crystal  method  remark  result
Al(CH3)2* fragmentation step giving Al(CH3)* + CH3* on a RhAl(110) slab with an Al/Rh mixed termination  rev-vdW-DF2  -  Al-C distance in the transition state (breaking bond) 2.70 Å; magnitude of the transition state's imaginary frequency (rigid slab) 120 cm-1; net Bader charge on the adsorbate in the transition state 0.43 e; zero-point correction to the forward barrier -0.03 eV
the reaction Al(CH3)3Br* + TiBr3* → Al(CH3)2Br* + Ti(CH3)Br3* on Al-terminated Al3Ti(110)  rev-vdW-DF2  close to its periodic image, so may depend on the cell's size; the saddle is only one stage's, and another may be higher; DFT didn't follow the whole path  Al-C distance in the transition state (breaking bond) 2.02 Å; C-Ti distance in the transition state (forming bond) 3.26 Å; magnitude of the transition state's imaginary frequency (rigid slab) 20 cm-1; net Bader charge on the adsorbate in the transition state -1.70 e; zero-point correction to the forward barrier 0.01 eV
Al(C2H5)F2* fragmentation step giving AlF2* + C2H5* on a NiAl(110) slab with an Al/Ni mixed termination  rev-vdW-DF2  -  Al-C distance in the transition state (breaking bond) 2.80 Å; magnitude of the transition state's imaginary frequency (rigid slab) 87 cm-1; net Bader charge on the adsorbate in the transition state -0.35 e; zero-point correction to the forward barrier -0.03 eV
the reaction Al(CH3CH(CH2)CH3)2(CH2CHCH2)* → Al(CH3CH(CH2)CH3)(CH2CHCH2)* + CH3CH(CH2)CH3* on Al/Co-terminated CoAl(110)  rev-vdW-DF2  -  Al-C distance in the transition state (breaking bond) 2.68 Å; magnitude of the transition state's imaginary frequency (rigid slab) 151 cm-1; net Bader charge on the adsorbate in the transition state -0.33 e; zero-point correction to the forward barrier 0.00 eV
Al(CH3)2Cl* fragmentation step giving Al(CH3)Cl* + CH3* on an Cu(111) slab  rev-vdW-DF2  -  Al-C distance in the transition state (breaking bond) 3.21 Å; magnitude of the transition state's imaginary frequency (rigid slab) 28 cm-1; net Bader charge on the adsorbate in the transition state 0.16 e; zero-point correction to the forward barrier -0.03 eV
reaction Al(EtCp)I2* → AlI2* + (EtCp)* on Al/Ir-terminated IrAl(110)  rev-vdW-DF2  the barrier may be too low, as DFT didn't follow the whole path; the barrier may be far too high, as the path may not begin at the reactant's lowest pose  Al-C distance in the transition state (breaking bond) 3.05 Å; magnitude of the transition state's imaginary frequency (rigid slab) 24 cm-1; net Bader charge on the adsorbate in the transition state -0.24 e; zero-point correction to the forward barrier -0.03 eV
reaction AlCpI2* → AlI2* + (Cp)* on Al-terminated Al3Ta(110)  rev-vdW-DF2  -  Al-C distance in the transition state (breaking bond) 2.34 Å; magnitude of the transition state's imaginary frequency (rigid slab) 27 cm-1; net Bader charge on the adsorbate in the transition state -1.06 e; zero-point correction to the forward barrier -0.04 eV
Al(C2H5)2Cl* → Al(C2H5)Cl* + C2H5* on Al-terminated γ-TiAl(110)  rev-vdW-DF2  -  Al-C distance in the transition state (breaking bond) 2.55 Å; magnitude of the transition state's imaginary frequency (rigid slab) 41 cm-1; net Bader charge on the adsorbate in the transition state -1.25 e; zero-point correction to the forward barrier -0.01 eV
the reaction Al(C2H5)Cl* → AlCl* + C2H5* on Al/Sc-terminated Al3Sc(111)  rev-vdW-DF2  -  Al-C distance in the transition state (breaking bond) 2.60 Å; magnitude of the transition state's imaginary frequency (rigid slab) 134 cm-1; net Bader charge on the adsorbate in the transition state -1.05 e; zero-point correction to the forward barrier -0.04 eV
reaction Al(CH3)2(Cp)* → Al(CH3)(Cp)* + CH3* on Al-terminated θ-CuAl2(001)  rev-vdW-DF2  -  Al-C distance in the transition state (breaking bond) 2.77 Å; magnitude of the transition state's imaginary frequency (rigid slab) 44 cm-1; zero-point correction to the forward barrier -0.03 eV
Al(CH3)Cl2* fragmentation step giving AlCl2* + CH3* on an Rh(211) slab  rev-vdW-DF2  -  Al-C distance in the transition state (breaking bond) 2.66 Å; magnitude of the transition state's imaginary frequency (rigid slab) 99 cm-1; net Bader charge on the adsorbate in the transition state 0.57 e; zero-point correction to the forward barrier -0.03 eV